Formula; Case; Theory; Remark; Result
splitting of surface-bound SiH2C(CH3)(NCH3)2 into surface-bound SiHC(CH3)(NCH3)2 and one hydrogen adatom on the nickel/silicon-terminated (010) face of NiSi (b the shortest axis, c the longest); -; r2SCAN+rVV10//rev-vdW-DF2; the same calculation in rev-vdW-DF2 missed its lab check; reaction barrier measured from the adsorbed reactant 0.54 eV
adsorbed SiH3CH3 splitting into adsorbed CH3 and adsorbed SiH3 on the Si-terminated (111) facet of CoSi2, precovered with 6.3 CH2CHCH2 nm⁻²; 1.12 nm² surface supercell; optB88-vdW//rev-vdW-DF2; "the same calculation in rev-vdW-DF2 missed its lab check on clean surfaces' barriers; the surface itself rearranges; the barrier may be too high, as the path starts above the reactants' lowest state; a structure isn't fully relaxed; the layer rearranges into a higher form than its reference, and a lower one may exist; the search may have missed a lower arrangement of the layer; the barrier may be too low, as DFT didn't follow the whole path"; reaction barrier measured from the adsorbed reactant 3.31 eV
reaction MoO2(acac)2* → MoO2(CH3C(O)CC(CH3)O)(acac)* + H* on Mo(110) precovered with 9.1 NH per nm²; 1.75 nm² cell, acac: acetylacetonate; r2SCAN+rVV10//rev-vdW-DF2; "the same calculation in rev-vdW-DF2 missed its lab check on clean surfaces' barriers; the layer rearranges into a higher form than its reference, and a lower one may exist; the layer has a lower arrangement that the search missed"; reaction barrier measured from the adsorbed reactant 0.83 eV
the reaction CH2C* → CH2* + C* on Ir(100); -; RPBE//rev-vdW-DF2; -; reaction barrier measured from the adsorbed reactant 1.44 eV
surface reaction MoOCl4_ad → MoCl4_ad + O_ad on Si-terminated Mo3Si(110) in the presence of 17.7 coadsorbed Mo per nm²; 1.35 nm² surface supercell; RPBE//rev-vdW-DF2; "an adsorbed state may be short-lived; it may split as it lands; the saddle has no imaginary mode on a rigid slab; a reactant or product has no intact minimum"; reaction barrier measured from the adsorbed reactant 0.14 eV
dissociation of adsorbed CH3CH(CH3)OH into adsorbed CH3C(CH3)OH and H on the Rh(111) surface precovered with 1.9 MeCp ligands per nm²; 1.57 nm² surface supercell; optB88-vdW//rev-vdW-DF2; the same calculation in rev-vdW-DF2 missed its lab check on clean surfaces' barriers; reaction barrier measured from the adsorbed reactant 0.89 eV
dissociation of adsorbed CH3CH2I into adsorbed CH3CHI and H on F-precovered Ru(0001) (11.8 F atoms per nm²); 1.02 nm² surface supercell; RPBE//rev-vdW-DF2; the barrier may be far too high, as the path may not begin at the reactant's lowest pose; "reaction barrier measured from the adsorbed reactant 2.59 eV; activation energy of the reverse reaction from the separately adsorbed products 0.38 eV; energy of the activated complex relative to the reactant in the gas phase 2.34 eV"
elementary step Si3H8* → SiH3SiH2SiH2* + H* on the Si-terminated (10-12) surface of NbSi2 at a preadsorbed Si coverage of 13.7 nm⁻²; 1.53 nm² surface supercell; RPBE//rev-vdW-DF2; "the layer has a lower arrangement that the search missed; the reactant is unbound in this method, so this means little"; reaction barrier measured from the adsorbed reactant 0.78 eV
the reaction CH3N(CH3)CH2C(CH3)O* → CH3CCH2N(CH3)CH3* + O* on Al-terminated Ni2Al3(10-11); -; RPBE//rev-vdW-DF2; the barrier may be far too high, as the path may not begin at the reactant's lowest pose; "reaction barrier measured from the adsorbed reactant 1.12 eV; energy of the activated complex relative to the reactant in the gas phase -0.62 eV"
RuCl2* → RuCl* + Cl* on Al/Ru-terminated RuAl(110); -; optB88-vdW//rev-vdW-DF2; "the same calculation in rev-vdW-DF2 missed its lab check; the barrier may be too low, as DFT didn't follow the whole path"; reaction barrier measured from the adsorbed reactant 0.41 eV
reaction Cu(Cp)* → Cu* + (Cp)* on Al/Cu-terminated θ-CuAl2(101); -; r2SCAN+rVV10//rev-vdW-DF2; "the same calculation in rev-vdW-DF2 missed its lab check; the saddle has no imaginary mode on a rigid slab; the surface itself rearranges"; reaction barrier measured from the adsorbed reactant 0.43 eV
SiHI3_ads → SiI3_ads + H_ads on silicon-terminated Mo5Si3(110); -; RPBE//rev-vdW-DF2; "it probably has a faster way to split; DFT didn't follow the whole path; the reactant is unbound in this method, so this means little"; reaction barrier measured from the adsorbed reactant 0.42 eV
loss of one CH3CH(CH3)O ligand from adsorbed TiO(CH3CH(CH3)O)2, giving TiO(CH3CH(CH3)O)* and CH3CH(CH3)O*, on N/Ti-terminated TiN(100); -; rev-vdW-DF2; this method missed its lab check; reaction barrier measured from the adsorbed reactant 1.98 eV
F–P bond scission of PF* to F* + P* over Pt(111); -; r2SCAN+rVV10//rev-vdW-DF2; the same calculation in rev-vdW-DF2 missed its lab check; reaction barrier measured from the adsorbed reactant 1.58 eV
reaction ScCp2Cl* → ScCpCl* + (Cp)* on Al/Sc-terminated Al3Sc(111) precovered with 5.4 C2H5 per nm²; 2.03 nm² surface supercell; r2SCAN+rVV10//rev-vdW-DF2; "the same calculation in rev-vdW-DF2 missed its lab check on clean surfaces' barriers; the layer rearranges into a higher form than its reference, and a lower one may exist; DFT didn't follow the whole path"; "reaction barrier measured from the adsorbed reactant 2.97 eV; energy of the activated complex relative to the reactant in the gas phase 2.20 eV"
dissociation step *Hf(NH)F → *HfF + *NH on the (100) facet of HfN terminated by both Hf and N; -; RPBE//rev-vdW-DF2; the saddle has no imaginary mode on a rigid slab; reaction barrier measured from the adsorbed reactant 2.60 eV
reaction Al(CH3CH(CH2)CH3)2(dmap)* → Al(CH3CH(CH2)CH3)(dmap)* + CH3CH(CH2)CH3* on Al/Cu-terminated η2-CuAl(001) (axes b < c < a); dmap: 1-dimethylamino-2-propoxide; rev-vdW-DF2; this method missed its lab check; "reaction barrier measured from the adsorbed reactant 0.25 eV; energy of the activated complex relative to the reactant in the gas phase -2.04 eV"
reaction SiH3N(CH3)2* → SiH2N(CH3)2* + H* on Si-terminated C54-TiSi2(111) precovered with 3.9 (Cp) per nm²; 1.82 nm² surface supercell; rev-vdW-DF2; "this method missed its lab check on clean surfaces' barriers; it may split as it lands; the layer has a lower arrangement that the search missed; getting through the layer probably has a higher barrier"; reaction barrier measured from the adsorbed reactant 0.60 eV
Ta(CH3)3(NH)Cl2(ads) → Ta(CH3)2(NH)Cl2(ads) + CH3(ads) on ε-TaN(10-11) (N termination); -; rev-vdW-DF2; this method missed its lab check; reaction barrier measured from the adsorbed reactant 0.11 eV
reaction NiCp(NO)* → Ni(NO)* + (Cp)* on Ni-terminated δ-Ni2Si(100) (axes b < a < c); -; optB88-vdW//rev-vdW-DF2; "the same calculation in rev-vdW-DF2 missed its lab check; an adsorbate's ring lies on the surface, and has nearly left its metal"; reaction barrier measured from the adsorbed reactant 1.05 eV
MoF6(ads) → MoF5(ads) + F(ads) on Si-terminated tetragonal MoSi2(112), N(CH3)2-precovered at 3.2 nm⁻²; 1.24 nm² surface supercell; RPBE//rev-vdW-DF2; the saddle is mainly another motion than the bond's breaking; reaction barrier measured from the adsorbed reactant 0.84 eV
the reaction Al(CH3CH(CH2)CH3)(CH2CHCH2)* → Al(CH3CH(CH2)CH3)* + CH2CHCH2* on Al-terminated NiAl(100); -; RPBE//rev-vdW-DF2; -; reaction barrier measured from the adsorbed reactant 0.48 eV